First-principles data

substitutional N at the O site in amorphous InGaZnO4 quenched at 270 K/ps, at an O site originally bonded to Ga at 1.87 Å, Zn at 2.03 Å, Zn at 2.05 Å, In at 2.26 Å by hybrid DFT (HSE06) (remark: a learned potential made the glass; not checked against measurements, and a related check on crystals missed; the RPA puts such levels lower in energy; one site in one model) → transition level ε(1-/1+) measured down from the CBM 1.10 eV
an O vacancy in amorphous In-Ga-Zn oxide (In:Ga:Zn = 2:1:3), 162-atom sample no. 7 by HSE06 (relaxed in HSE06) (remark: a learned potential made the glass; not checked against measurements; the RPA puts such levels lower in energy) → E_CBM − ε(+2/0), each charge state in its own ground-state site -0.17 eV
F on O's site in amorphous In-Ga-Zn oxide (In:Ga:Zn = 10:1:1), mean over sites by DD-PBE0 (remark: a learned potential made the glass; not checked against measurements; some sites trap no further electrons; some of its traps are shallow in r2SCAN, and may ionise in a larger cell) → transition level ε(1-/1+) measured down from the CBM -0.82 eV
fluorine incorporated in place of oxygen in an amorphous oxide of In, Ga and Zn in the atomic ratio 3:2:1, at an O site originally bonded to Ga at 1.91 Å, In at 2.17 Å, In at 2.21 Å, Zn at 2.24 Å by hybrid DFT (HSE06) (remark: a learned potential made the glass; not checked against measurements; one site in one model) → transition level ε(1-/1+) measured down from the CBM -1.00 eV
interstitial O in amorphous In-Zn oxide (In:Zn = 5:1), at a site where it rests at charge 0 as a peroxide ion, with O bonded to In at 2.31 Å, In at 2.36 Å, In at 2.42 Å, and O bonded to Zn at 2.06 Å, In at 2.20 Å, In at 2.39 Å by HISS (remark: a learned potential made the glass; not checked against measurements, and a related check on crystals missed; a single hole may be bound too weakly; one site in one model; a lower form of another sort isn't counted) → transition level ε(1-/0) measured down from the CBM -0.13 eV, transition level ε(2-/1-) measured down from the CBM 1.59 eV, transition level ε(1-/0) measured from the VBM 3.06 eV, transition level ε(2-/1-) measured from the VBM 1.34 eV
N on O's site in amorphous In-Zn oxide (In:Zn = 1:3), at an O site originally bonded to Zn at 1.92 Å, Zn at 2.15 Å, In at 2.17 Å, In at 2.43 Å by HSE06 (relaxed in HSE06) (remark: a learned potential made the glass; not checked against measurements, and a related check on crystals missed; one site in one model; includes a lasting rearrangement of the glass) → transition level ε(0/1+) measured down from the CBM 0.57 eV, transition level ε(1-/0) measured down from the CBM 0.99 eV, transition level ε(1-/1+) measured from the VBM 1.35 eV, transition level ε(0/1+) measured from the VBM 1.56 eV, transition level ε(1-/0) measured from the VBM 1.14 eV
oxygen interstitial (O_i) in amorphous In-Zn oxide with In:Zn = 2:1, at a site where it rests at charge 0 as a peroxide ion, with O bonded to In at 2.21 Å, In at 2.27 Å, In at 2.27 Å, and O bonded to In at 2.09 Å, In at 2.36 Å, In at 2.64 Å by HSE06 (relaxed in HSE06) (remark: a learned potential made the glass; not checked against measurements, and a related check on crystals missed; one site in one model) → transition level ε(1-/0) measured down from the CBM 0.40 eV, transition level ε(2-/1-) measured down from the CBM 1.15 eV, transition level ε(2-/0) measured from the VBM 1.27 eV, transition level ε(1-/0) measured from the VBM 1.65 eV, transition level ε(2-/1-) measured from the VBM 0.90 eV
hydrogen interstitial (H_i) in amorphous In-Ga oxide with In:Ga = 1:1, 180-atom sample no. 4 by HISS (remark: a learned potential made the glass; not checked against measurements) → conduction band minimum minus the (+1/-1) transition level from the lowest formation energy over sites in each charge state (only the hydride included for -1) -0.57 eV, E_CBM − ε(+1/-1), each charge state in its own ground-state site -0.01 eV
selenium on the nitrogen site in freestanding monolayer h-BN by dielectric-dependent range-separated hybrid r²SCAN (remark: the conduction band edge is a weakly bound state; such values missed their lab check) → transition level ε(0/1+) measured down from the CBM 3.40 eV, transition level ε(1-/0) measured down from the CBM 1.93 eV
H_i in a-In-Ga-Zn-O (In:Ga:Zn = 4:1:1), 174-atom sample no. 4 by DD-PBE0 (remark: a learned potential made the glass; not checked against measurements) → conduction band minimum minus the (+1/-1) transition level from the lowest formation energy over sites in each charge state (only the hydride included for -1) -0.82 eV, E_CBM − ε(+1/-1), each charge state in its own ground-state site -0.58 eV
N on O's site in amorphous In-Ga oxide (In:Ga = 1:2), at an O site originally bonded to Ga at 1.89 Å, Ga at 2.10 Å, In at 2.21 Å, In at 2.24 Å by HSE06 (relaxed in HSE06) (remark: a learned potential made the glass; not checked against measurements, and a related check on crystals missed; the RPA puts such levels lower in energy; one site in one model) → transition level ε(1-/1+) measured down from the CBM 0.86 eV
interstitial O2 molecule in amorphous In-Ga-Zn oxide (In:Ga:Zn = 4:2:3), at a site beside a void where it rests at charge 0 as a triplet O2 molecule, with O bonded to no metal, and O bonded to no metal by DFT (r2SCAN) (remark: a learned potential made the glass; not checked against measurements, and a related check on crystals missed; one site in one model) → transition level ε(2-/0) measured down from the CBM 0.54 eV, transition level ε(1-/0) measured down from the CBM 0.77 eV, transition level ε(2-/1-) measured down from the CBM 0.31 eV
O_i in a-In-Ga-Zn-O (In:Ga:Zn = 1:4:1), at a site where it rests at charge 0 as a peroxide ion, with O bonded to Ga at 2.03 Å, Ga at 2.10 Å, and O bonded to Zn at 2.03 Å, In at 2.17 Å, In at 2.25 Å by hybrid DFT (HSE06) (remark: a learned potential made the glass; not checked against measurements, and a related check on crystals missed; the RPA puts such levels lower in energy; one site in one model) → transition level ε(2-/0) measured down from the CBM 1.48 eV
H_i in a-In-Ga-Zn-O (In:Ga:Zn = 2:1:1), mean over samples by HISS (remark: a learned potential made the glass; not checked against measurements; some of its traps are shallow in r2SCAN, and may ionise in a larger cell) → E_CBM − ε(+1/-1), each charge state in its own ground-state site -0.42 eV
fluorine incorporated in place of oxygen in an amorphous oxide of In, Ga and Zn in the atomic ratio 3:1:2, at an O site originally bonded to In at 2.09 Å, In at 2.10 Å, In at 2.15 Å by hybrid DFT (HSE06) (remark: a learned potential made the glass; not checked against measurements; one site in one model; in a larger cell the conduction band may take its electrons; includes a lasting rearrangement of the glass) → transition level ε(1-/1+) measured down from the CBM -0.64 eV
fluorine incorporated in place of oxygen in an amorphous oxide of In, Ga and Zn in the atomic ratio 1:1:2, at an O site originally bonded to Zn at 1.98 Å, In at 2.11 Å, Zn at 2.13 Å, In at 2.21 Å by DD-PBE0 (remark: a learned potential made the glass; not checked against measurements; one site in one model) → transition level ε(1-/1+) measured down from the CBM -0.70 eV
interstitial H in amorphous In-Ga-Zn oxide (In:Ga:Zn = 1:2:1), 171-atom sample no. 4 by DD-PBE0 (remark: a learned potential made the glass; not checked against measurements) → conduction band minimum minus the (+1/-1) transition level from the lowest formation energy over sites in each charge state (only the hydride included for -1) -0.46 eV, E_CBM − ε(+1/-1), each charge state in its own ground-state site -0.26 eV
interstitial O in amorphous In-Ga oxide (In:Ga = 3:1), at a site where it rests at charge 0 as a peroxide ion, with O bonded to In at 2.20 Å, In at 2.24 Å, and O bonded to Ga at 1.89 Å, In at 2.14 Å by HISS (remark: a learned potential made the glass; not checked against measurements, and a related check on crystals missed; one site in one model) → transition level ε(2-/0) measured down from the CBM 1.00 eV, transition level ε(2-/0) measured from the VBM 2.22 eV
oxygen interstitial in a-In2O3, at a site where it rests at charge 0 as a peroxide ion, with O bonded to In at 2.13 Å, In at 2.21 Å, and O bonded to In at 2.18 Å, In at 2.28 Å by HISS (remark: a learned potential made the glass; not checked against measurements, and a related check on crystals missed; one site in one model) → transition level ε(2-/0) measured down from the CBM 0.77 eV, transition level ε(2-/0) measured from the VBM 2.11 eV
chlorine incorporated in place of oxygen in an amorphous oxide of In, Ga and Zn in the atomic ratio 2:3:1, at an O site originally bonded to Ga at 1.94 Å, Ga at 2.06 Å, In at 2.23 Å, In at 2.37 Å by hybrid DFT (HSE06) (remark: a learned potential made the glass; not checked against measurements; one site in one model; includes a lasting rearrangement of the glass) → transition level ε(1-/1+) measured down from the CBM -0.08 eV
hydrogen interstitial (H_i) in amorphous Ga-Zn oxide with Ga:Zn = 1:2, 156-atom sample no. 1 by hybrid DFT (HSE06) (remark: a learned potential made the glass; not checked against measurements; the RPA puts such levels lower in energy) → conduction band minimum minus the (+1/-1) transition level from the lowest formation energy over sites in each charge state (only the hydride included for -1) -0.27 eV, E_CBM − ε(+1/-1), each charge state in its own ground-state site -0.27 eV
oxygen vacancy (V_O) in amorphous indium gallium zinc oxide with In:Ga:Zn = 3:1:1, 168-atom sample no. 6 by DD-PBE0 (remark: a learned potential made the glass; not checked against measurements) → E_CBM − ε(+2/0), each charge state in its own ground-state site -0.04 eV
V_O defect in amorphous Ga-Zn oxide, Ga/Zn = 1/5, 150-atom sample no. 5 by DD-PBE0 (remark: a learned potential made the glass; not checked against measurements) → E_CBM − ε(+2/0), each charge state in its own ground-state site 0.57 eV
O_i in a-In-Ga-Zn-O (In:Ga:Zn = 2:1:2), at a site where it rests at charge 0 as a peroxide ion, with O bonded to Zn at 1.94 Å, Zn at 1.95 Å, and O bonded to Ga at 1.90 Å, Zn at 2.10 Å by HISS (remark: a learned potential made the glass; not checked against measurements, and a related check on crystals missed; a single hole may be bound too weakly; one site in one model) → transition level ε(1-/0) measured down from the CBM 0.43 eV, transition level ε(2-/1-) measured down from the CBM 1.82 eV, transition level ε(1-/0) measured from the VBM 2.74 eV, transition level ε(2-/1-) measured from the VBM 1.35 eV
fluorine substituting for oxygen in amorphous indium gallium oxide with In:Ga = 2:1, mean over 3 sites with 4 In around the replaced O by hybrid DFT (HSE06) (remark: a learned potential made the glass; not checked against measurements; some of its traps are shallow in r2SCAN, and may ionise in a larger cell) → transition level ε(1-/1+) measured down from the CBM -1.30 eV